DFT results

formula; symmetry; system; method; remark; result
Si(100)-(2×1)-H phase with all dimers doubly occupied as H–Si–Si–H; -; gain peak (mostly the Si-H stretch of SiH bonded to three Si) in the infrared difference spectrum (after less before, reacting groups only, field normal to the surface, 20 cm-1 line width) of the step Si-H* + MoOCl4 → Si-MoOCl3* + HCl, cell area 1.2 nm²; r²SCAN+rVV10; "not checked against measurements; the product may have lower forms"; infrared intensity gained (per cell, as that of one line of the same height) 1.5 km/mol
Re; P63/mmc; F trapped at a vacancy, F next to 3 Re, including the vacancy's formation, F taken from HF with release of H2; PBEsol on rescaled r²SCAN geometries; not checked against measurements; "solution energy (without zero-point energy) 4.74 eV; solution energy (with zero-point energy from r2SCAN) 4.68 eV"
a free-standing (010) film of 6 cation layers cut from polar orthorhombic (Pca21) HfO2; -; polar axis c, 2×1 cell, bare, doped with 2 Gd for Hf and 1 O vacancy per 53 Å² cell, dopants in the second cation layer at the face with the higher vacuum level before doping; r²SCAN+rVV10; not checked against measurements; "solution energy (taking up bixbyite Gd2O3 and giving off monoclinic HfO2) -0.337 eV per Gd; change on doping in the vacuum-level step (face with the higher vacuum level before doping minus face with the lower vacuum level before doping) -0.47 eV"
HfSSe (S-Hf-Se from the bottom) on SnS₂ bilayer in AbC AbC stacking; -; registry given bottom first, anions in caps, strained to a shared lattice constant a; HSE06-D3(BJ) on r²SCAN+rVV10 geometries; not checked against measurements; electrostatic potential step (vacuum above minus below) 5.4 mV
non-crystalline In–Ga–Zn oxide with [In]:[Ga]:[Zn] = 1:2:1; -; Ga atom (bonded to 4 O at 1.83 to 1.84 Å), undefected host, quenched structure no. 6; LAK on r²SCAN geometries; "such values missed their lab check; a learned potential made the glass"; quadrupole coupling C_Q of ⁷¹Ga 16.3 MHz
(101) surface of α-cristobalite SiO₂ with 4.9 Q³ silanols/nm²; -; band of the symmetric C-H stretch of CH3 bonded to N (5 modes per cell) at the reacting site after the step Zr-O-H* + Hf(NMe2)4 → Zr-O-Hf(NMe2)3* + HNMe2 (earlier: ZrCl4 binds at O-H and loses Cl as HCl, then H2O replaces the grafted group's Cl with OH, releasing HCl (three times)), cell area 1.6 nm²; r²SCAN+rVV10; "not checked against measurements; the product may have lower forms"; infrared intensity (per cell, field normal to the surface) 190 km/mol
Ag-doped monoclinic HfO₂ (P21/c) with Ag on 6.25% of cation sites and charge-compensating vacancies on 4.69% of O sites; -; relaxed lattice parameters and positions (zero stress), one Hf₃₀Ag₂O₆₁ SQS, no configurational averaging; r2SCAN meta-GGA; -; "mean static permittivity (at fixed strain) 17.1; lowest principal static permittivity (at fixed strain) 14.7; middle principal static permittivity (at fixed strain) 17.9; highest principal static permittivity (at fixed strain) 18.6"
N₂H₄ on Mo(321) in the presence of preadsorbed Cp (2.4 × 10¹⁴ cm⁻²); -; surface cell area 1.67 nm²; optB88-vdW//rev-vdW-DF2; "the same calculation in rev-vdW-DF2 missed its lab check on clean surfaces; the layer has a lower arrangement that the search missed"; adsorption energy (negative if bound) -1.57 eV